formula & symmetry & case & method & remark & substitution energy [eV] \\
\hline
Mg7Sc & Fm-3m & Y substituting for Sc, 1 in 8 & HSE06 hybrid DFT & - & -0.03 \\
orthorhombic VMo2TaS8 & Pmm2, No. 25 & Cr substitutional on Mo (site 2 of 2), substitution level 1/4 & OFR2 & doubtful: it includes the strain energy of another functional's geometry & 0.78 \\
monoclinic SrMgCu2Ga2 & C2/m, No. 12 & Ca substitutional on Mg, substitution level 1/4 & r2SCAN meta-GGA & - & 0.43 \\
Nb6WCN6 & Cm & P substituting for N (site 3 of 6), 1 in 12 & HSE06 hybrid DFT & - & 2.66 \\
Si7C2Ge5 & C2 & Ga substituting for Si (site 4 of 4), 1 in 21 & HSE06 hybrid DFT & - & 0.63 \\
CsCl-type CoSi & - & Mn substitutional on Si, substitution level 1/16 & r2SCAN meta-GGA & doubtful: it includes the strain energy of another functional's geometry & -1.42 \\
orthorhombic ScOF & Fddd, No. 70 & Mg substitutional on Sc, substitution level 1/8 & r2SCAN meta-GGA & doubtful & 5.34 \\
B2 NiAl & - & Nb substitutional on Ni, substitution level 1/16 & SevenNet-0 (machine-learned potential) & - & 1.16 \\
LaBr2 & - & Cl substitutional on Br in a sheet, substitution level 1/24 & DFT (PBEsol) & - & -0.29 \\
Hf4BC3 & Pm-3m & O substituting for B, 1 in 4 & SevenNet-0 (machine-learned potential) & - & -5.20 \\
Li2HgBr4 & P-42m & Ga substituting for Hg, 1 in 4 & PET-OMat-S (machine-learned potential) & - & -0.32 \\
CdI2-type PdTe2 & - & Sb substitutional on Pd, substitution level 1/9 & rMS-RPBEl & doubtful: it includes the strain energy of another functional's geometry & 1.39 \\
orthorhombic Cd2HgZnTe4 & Amm2, No. 38 & Cu substitutional on Zn, substitution level 1/4 & DFT (PBEsol) & doubtful & 1.01 \\
tetragonal ZrV2Ga4 & I4/mmm, No. 139 & Hf substitutional on Zr, substitution level 1/4 & r2SCAN meta-GGA & - & 0.39 \\
Ag2ZnAlTe4 & I-4 & In substituting for Al, 1 in 4 & HSE06 hybrid DFT & - & 0.32 \\
ZrTiTe4 & P2/m & Sn substituting for Te (next to 1 Ti and 2 Zr), 1 in 16 & optPBE-vdW & doubtful: it includes the strain energy of another functional's geometry & 1.84 \\
A15 Nb3Sn & Pm-3n & Mo substituting for Sn, 1 in 8 & r2SCAN+SOC & - & 0.40 \\
monoclinic MgB7 & C2/m, No. 12 & Sr substitutional on Mg (2-fold site), substitution level 1/8 & SCAN+rVV10 & doubtful: it includes the strain energy of another functional's geometry & -0.97 \\
tetragonal Y2FeCo3Si4 & P-4m2, No. 115 & Rh substitutional on Co (site 2 of 3), substitution level 1/12 & DFT (PBEsol) & - & -0.62 \\
TiZrTaSe6 & - & Cd substituting for Ti in a sheet, 1 in 4 & r2SCAN meta-GGA & - & 2.78 \\
LaPdZn11 & P-1 & Hg substituting for Zn (next to 1 Pd and 9 Zn), 1 in 22 & DFT (PBEsol) & - & 0.25 \\
monoclinic Cd3ZnS3Se & Cm, No. 8 & Ga substitutional on Zn, substitution level 1/4 & DFT-LDA & doubtful: it includes the strain energy of another functional's geometry & 0.97 \\
tetragonal MgPd14Sb & P4/mmm, No. 123 & In substitutional on Pd (site 1 of 5), substitution level 1/28 & OFR2 & doubtful: it includes the strain energy of another functional's geometry & -1.78 \\
monoclinic Mo3Ge4Si2 & C2/m, No. 12 & In substitutional on Ge (next to 3 Ge, 5 Mo and 2 Si), substitution level 1/12 & r2SCAN meta-GGA & - & 1.06 \\